Q: What does HSE06 give for Re at the Ga position in GaN (total magnetization (μB): 1 for q = +3, 2 for q = +2) (remark: such barriers missed their lab check, and real ones can be far lower)?
A: The classical electron trapping barrier from configuration-coordinate potential energy curves, defect charge +3 before capture is 1.99 eV, the Marcus electron-capture barrier, q = +3 is 1.85 eV, the classical activation energy for hole capture at charge +2, from the CC diagram is 0.01 eV and the Marcus hole-capture barrier, q = +2 is 0.01 eV.

Q: What does ωB97M-V//ωB97X-D3(BJ) give for formation of the CF3⁻ product ion from gas-phase CF3CO⁻ by CO loss (parent molecule: trifluoroacetyl radical) (remark: not checked against measurements)?
A: The D(0 K) is 0.04 eV.

Task: estimate the RPBE + transition-state theory with r2SCAN vibrations result for AlHf in Cmcm, orthorhombic (0.2 at.% Al-rich) (remark: the same calculation in r2SCAN missed its lab check on diffusion in compounds; a lower path may exist).
Answer: Ea of Al net-transport diffusivity (not tracer) at 300 °C, ∥ c 3.49 eV, log₁₀(Dc / cm² s⁻¹) for net Al transport at 100 °C (non-tracer) -46.6, log₁₀(Dc / cm² s⁻¹) for net Al transport at 300 °C (non-tracer) -30.1 and log₁₀(Dc / cm² s⁻¹) for net Al transport at 400 °C (non-tracer) -25.6

Task: estimate the RPBE result for rocksalt ZrN in Fm-3m, cubic (remark: not checked against measurements).
Answer: (ħω_p)² 73.9 eV²

Task: estimate the RPBE at r2SCAN's lattice result for C on Si's site next to C on Si's site in β-Si3N4 in P63/m (charge -2, Cs symmetry) (remark: further local modes may be missing).
Answer: mean bond length d_C–N from the second C of the defect pair to its 3 nearest N atoms (84-atom host supercell, 1×1×1 k-mesh) 1.474 Å and ⟨d(C–N)⟩ over 3 N neighbors of one of the two C in the defect (84-site cell, single k-point) 1.475 Å

Q: What does transition-state theory on r2SCAN+rVV10 give for the reaction HBpin → C6H12BO2* + H* (by C-H scission; HBpin = pinacolborane) on bare W(110) surface (10 Pa gas pressure, 1.13 nm² cell) (remark: this method missed its lab check on sticking probabilities; with estimated vibrations)?
A: The lg(A/s⁻¹) for the forward reaction of the adsorbed reactant, T = 250 °C is 13.4 and the decadic logarithm of the rate coefficient in s⁻¹ for reaction out of the adsorbed state at 250 °C is 8.5.

Q: What does DD-PBE0 on HSE06 geometries give for N on O's site in wurtzite ZnO in P63mc (charge +2, spin 1/2, about Cs symmetry, nucleus: Zn with 3 O at 1.95 to 1.96 Å and 1 N at 2.13 Å, 2.13 Å from the atom with the most spin, mean of 2 alike) (remark: this charge is never the stable one; the isotropic part lacks core polarization)?
A: The a_iso(⁶⁷Zn) is 23.3 MHz and the axial hyperfine parameter b(⁶⁷Zn) (where A∥ = a + 2b) is 4.64 MHz.

Q: What does r2SCAN+rVV10//rev-vdW-DF2 give for the bond scission of adsorbed CHOH that gives CH* and OH* on the Si-terminated (111) surface of NiSi2 (remark: not checked against measurements)?
A: The reaction energy for separately adsorbed reactants and products is -1.24 eV.

Task: estimate the ωB97M-V/SMD//B3LYP-D4 with 12 explicit outer waters result for the aqueous [Fe(OH)2(H2O)4]⁺ ion (octahedral, spin multiplicity 6).
Answer: average net IAO charge on all outer waters combined 0.24 e

Task: estimate the PBEsol result for monoclinic (P21/c) ZrO2 with N on 1.56% of the anion sites and F on 1.56% of the anion sites (Zr32O62NF supercell, zero stress).
Answer: ⟨ε^S⟩, static relative permittivity 20.4, smallest eigenvalue of the static εr tensor at zero strain change 16.9, intermediate principal static κ at fixed strain 21.4 and maximum principal value of the clamped static dielectric tensor (constant strain) 23.0

Task: estimate the r2SCAN with half a core hole result for an O atom (neighbours Zn at 1.97 Å (which has 4 O), Zn at 1.99 Å (4 O), Zn at 2.01 Å (5 O), Zn at 2.02 Å (4 O)) in amorphous indium zinc oxide with an atomic In:Zn ratio of 1:3 (melt-quench model no. 3, without defects, 1 eV smearing, energy calibration from the experimental ZnO peak position) (remark: not checked against measurements; a learned potential made the glass).
Answer: O K-edge XANES peak height (absolute cross section, peak 1 of 4) 0.90 Mb, X-ray absorption cross-section σ at the 2nd of 4 O K-edge peaks 1.04 Mb, O K-edge absorption cross section at the 3rd of 4 peaks 0.77 Mb and σ_abs at the 4th of 4 O K-edge maxima 0.47 Mb

Task: estimate the PBE0-D3(BJ) result for gaseous SiI2.
Answer: Si-I bond distance 2.48 Å

Task: estimate the HSE06 on r2SCAN geometries result for an In atom (with a share of the trapped electrons; neighbours O at 2.13, 2.18, 2.21, 2.22 and 2.62 Å; nearest metal In at 2.93 Å; 2.56 Å from the defect) at interstitial H (charge -1; as a hydroxyl; nearest metals Zn at 2.5 Å, In at 2.6 Å, In at 2.7 Å, Zn at 2.8 Å and In at 2.8 Å) in amorphous indium zinc oxide with an atomic In:Zn ratio of 1:1 (remark: such values missed their lab check, which had only other elements; a learned potential made the glass; it may ionize in a larger cell; metals trap two of the electrons, and in HSE06 such forms are almost never as stable as charge +1; includes a lasting rearrangement of the glass; the sign means little, as η is near 1).
Answer: ¹¹⁵In NMR quadrupolar coupling parameter C_Q -249 MHz and asymmetry ηQ of the quadrupole coupling tensor 0.86

Q: What does optB88-vdW//rev-vdW-DF2 give for the reaction CH3CH(CH3)NH* → CH3CH(CH3)N* + H* on Ni/Si-terminated NiSi(111) (remark: the same calculation in rev-vdW-DF2 missed its lab check)?
A: The activation energy from the adsorbed reactant is 0.73 eV.

Task: estimate the r2SCAN+rVV10//rev-vdW-DF2 result for the reaction SiH2OH* → SiH2* + OH* on Mo(321) (remark: not checked against measurements).
Answer: reaction energy for separately adsorbed reactants and products -0.71 eV

Q: What does transition-state theory on r2SCAN+rVV10 (no better than guessing on published processes) give for the initial uptake of tricarbonyl(trimethylenemethane)ruthenium after the inhibitor bis(dimethylamino)dimethylsilane (100 Pa; a layer with a one-molecule gap in each cell wherever it stays) on clean Ru(0001) surface versus an a-Al2O3 surface with 7.2 OH groups per nm² (precursor supplied at 10 Pa) (remark: this method missed its lab check on sticking probabilities; first steps on ideal surfaces, not a film's selectivity; one patch of a glass that a learned potential made; the limits are for a further step that takes 1 s or no time; the slab has a lower form; this approach missed its lab check on selectivity; uptake on Ru(0001) may be too high)?
A: The lower bound on log10 of the ratio of uptake rates, Ru(0001) to Al2O3, at 150 °C is 5.5 and the upper limit of the log10 uptake-rate ratio Ru(0001)/Al2O3 at 150 °C is 15.3.